According to optB86b-vdW, a 3-layer stack of InSe in AbbA CaaC AbbA stacking (anion positions in capital letters, lowest atomic plane first) (remark: not checked against measurements) has a lattice constant (fixed at the monolayer value) of 4.022 angstrom, an interlayer binding energy per van der Waals gap of 18.83 meV Å⁻², an out-of-plane potential difference (top minus bottom, in vacuum) of 0.0 mV and an out-of-plane polarization P_2D (positive upward) of 0.000 pC/m.
At the optB86b-vdW level, a bilayer of α-In2Se3 (fourfold side up) on α-In2Se3 (fourfold side down) sliding from AbBcA BaCcB to AbBcA CbAaC stacking (at +1% biaxial strain, sites lettered from the bottom, anions in capitals) (remark: not checked against measurements) shows a lattice constant set equal to that of the correspondingly strained monolayer of 4.088 angstrom, an electrostatic potential step change (top − bottom, in vacuum) of -62.7 mV, a 2D ferroelectric polarization (half the magnitude of the out-of-plane dipole change per area on switching) of 0.278 pC/m, a single-layer 2D elastic constant C11 of 62.8 N/m and a single-layer 2D elastic constant C12 of 23.7 N/m.
According to DFT-LDA, a 4-layer stack of MoSe2 in AbA CaC AbA BaB stacking (sites lettered from the bottom, anions in capitals) (remark: not checked against measurements) has a lattice constant (fixed at the monolayer value) of 3.244 angstrom, an out-of-plane potential difference (top minus bottom, in vacuum) of 0.5 mV and an out-of-plane polarization P_2D (positive upward) of 0.004 pC/m.
At the optB86b-vdW level, 4-layer WS2 with AbA CaC AbA BaB stacking (anion positions in capital letters, lowest atomic plane first) (remark: not checked against measurements) shows a lattice constant (fixed at the monolayer value) of 3.168 angstrom, an interlayer binding energy per van der Waals gap of 25.16 meV Å⁻², an out-of-plane potential difference (top minus bottom, in vacuum) of -0.4 mV and an out-of-plane polarization P_2D (positive upward) of -0.004 pC/m.
At the DFT-LDA level, AbA/CaC/AcA/CaC-stacked 4-layer MoS2 (anion positions in capital letters, lowest atomic plane first) (remark: not checked against measurements) shows a lattice constant (fixed at the monolayer value) of 3.120 angstrom, an out-of-plane potential difference (top minus bottom, in vacuum) of 83.5 mV and an out-of-plane polarization P_2D (positive upward) of 0.739 pC/m.
According to r2SCAN+rVV10, 2L WSe2 (R-type, AbA BcB → AbA CaC sliding) (strain: -4% biaxial, stacking order: bottom → top, anions: uppercase) (remark: not checked against measurements) has a lattice constant set equal to that of the correspondingly strained monolayer of 3.171 angstrom, an electrostatic potential step change (top − bottom, in vacuum) of 68.2 mV, a 2D ferroelectric polarization (half the magnitude of the out-of-plane dipole change per area on switching) of 0.302 pC/m, an interlayer cohesive energy of 22.42 meV Å⁻², an energy barrier for interlayer sliding of 11.86 meV per unit cell and a sliding energy barrier per unit area of 1.362 meV Å⁻².
According to rev-vdW-DF2, a 5-layer stack of BN in Ab Ca Ac Ca Ac stacking (sites lettered from the bottom, anions in capitals) (remark: not checked against measurements) has a lattice constant (fixed at the monolayer value) of 2.509 angstrom, an interlayer binding energy per van der Waals gap of 21.22 meV Å⁻², an out-of-plane potential difference (top minus bottom, in vacuum) of -138.3 mV and an out-of-plane polarization P_2D (positive upward) of -1.225 pC/m.
At the DFT-LDA level, a bilayer of MoSSe (S-Mo-Se from the bottom) on MoSe2 sliding from AbA BaB to AbA CbC stacking (stacking order: bottom → top, anions: uppercase, in-plane lattices: strained to match) (remark: not checked against measurements) shows a lattice parameter of 3.211 angstrom, an electrostatic potential step change (top − bottom, in vacuum) of -23.5 mV, a 2D ferroelectric polarization (half the magnitude of the out-of-plane dipole change per area on switching) of 0.104 pC/m, an interlayer slip barrier from AbA BaB stacking of 31.17 meV per unit cell, a sliding energy barrier per unit area from AbA BaB stacking of 3.490 meV Å⁻² and an activation barrier Ea along the sliding path from AbA CbC stacking of 5.73 meV per unit cell.
According to r2SCAN+rVV10, a 4-layer stack of H-MoTe2 in AbA BcB AbA BaB stacking (anion positions in capital letters, lowest atomic plane first) has a lattice constant (fixed at the monolayer value) of 3.536 angstrom.
According to optB86b-vdW, a MoSe2/WSe2/WSe2 trilayer with AbA CaC AcA stacking (bottom to top) (stacking order: bottom → top, anions: uppercase, in-plane lattices: strained to match) (remark: not checked against measurements) has a lattice parameter of 3.295 angstrom, an interlayer binding energy per van der Waals gap of 25.10 meV Å⁻², an out-of-plane potential difference (top minus bottom, in vacuum) of 91.7 mV and an out-of-plane polarization P_2D (positive upward) of 0.812 pC/m.
According to r²SCAN, monolayer Ga2Se3 in the α-In2Se3 structure (with +1% biaxial strain applied, after relaxing an initially polar structure, 4-fold metal sites below 6-fold metal sites) (remark: not checked against measurements; another form is lower than the polar one) has a lattice parameter of 3.831 angstrom, a separation of the two outermost atomic planes of 6.25 angstrom, a height of the middle anion above the metals' mean of 0.366 Å, an out-of-plane polarization P_2D (positive upward) of -10.92 pC/m, an electrostatic potential step ΔV (upper minus lower vacuum) of -1.233 V and a mean in-plane 2D stress (positive if tensile) of 1.29 N/m.
According to optB86b-vdW, a parallel bilayer of ZrSe2 sliding from AbC AbC to AbC BcA stacking (anion positions in capital letters, lowest atomic plane first) (remark: not checked against measurements) has a lattice constant (fixed at the monolayer value) of 3.763 angstrom.